First-principles data

Crystal & Symmetry & System & Functional & Remark & Result \\
\hline
Mg2Ga10B3N3P12 & Cm, no. 8 & well-separated dopants & HSE & - & computed width of the largest electronic gap close to E_F 1.143 eV; computed energy of the lowest unoccupied state relative to the highest occupied state 0.000 eV; highest spin moment of any atom 0.051 Bohr magnetons \\
Cs3MnCl5 & I4/mcm & neutral Cs vacancy (10-fold site), 36-atom cell & GGA-PBEsol & - & computed width of the largest electronic gap close to E_F 1.947 eV; computed energy of the lowest unoccupied state relative to the highest occupied state 0.000 eV \\
KNaBi2Ti4O12 & Amm2 & - & TASK & - & computed width of the largest electronic gap close to E_F 3.357 eV; computed energy of the lowest unoccupied state relative to the highest occupied state 3.357 eV \\
In8P5As3 & P3m1 & S substituting for P (site 5 of 5), 1 in 15 & GAM & - & computed width of the largest electronic gap close to E_F 0.232 eV; computed energy of the lowest unoccupied state relative to the highest occupied state 0.000 eV \\
CaMn2As2 & P-3m1, no. 164 & Te at the As position (TeAs), 1 in every 12 substituted & HSE & doubtful: the k-mesh, or the interpolation on it, may be too coarse & computed width of the largest electronic gap close to E_F 0.861 eV; net spin magnetic moment per cell 0.500 Bohr magnetons \\
Bi2S2Te & R3m, no. 160 & - & HSE06+D3(BJ) & - & computed width of the largest electronic gap close to E_F 1.249 eV; computed energy of the lowest unoccupied state relative to the highest occupied state 1.249 eV \\
CsNiC2N2Br & I4/mmm, no. 139 & neutral N vacancy (VN), 28-atom simulation cell & DSH & - & computed width of the largest electronic gap close to E_F 3.422 eV; computed energy of the lowest unoccupied state relative to the highest occupied state 3.422 eV; net spin magnetic moment per cell 5 Bohr magnetons; highest spin moment of any atom 1.809 Bohr magnetons \\
Ti2Pt2InSb & I-42d & - & HSE12s & - & computed width of the largest electronic gap close to E_F 1.105 eV; computed energy of the lowest unoccupied state relative to the highest occupied state 1.105 eV \\
scheelite strontium tungstate & - & Ir at the W position (IrW), 1 in every 4 substituted & GGA-PBEsol & doubtful: it relaxed to a cell whose proportions differ from the given one's by over 8% & computed width of the largest electronic gap close to E_F 1.653 eV; computed energy of the lowest unoccupied state relative to the highest occupied state 0.200 eV \\
In5Ga2P5As2 & Cm & Zn substituting for Ga (next to 4 P), 1 in 6 & r2SCAN+D3(BJ) & - & computed width of the largest electronic gap close to E_F 0.777 eV; computed energy of the lowest unoccupied state relative to the highest occupied state 0.000 eV \\
InAl4AsSb4 & R3m, no. 160 & Pb at the In position (PbIn), 1 in every 4 substituted & HSE & doubtful & computed width of the largest electronic gap close to E_F 0.363 eV \\
Fr2AsP2 & Fmmm, no. 69 & neutral P-on-As antisite defect (PAs), 30-atom simulation cell & HSE & - & computed width of the largest electronic gap close to E_F 1.207 eV; computed energy of the lowest unoccupied state relative to the highest occupied state 1.207 eV \\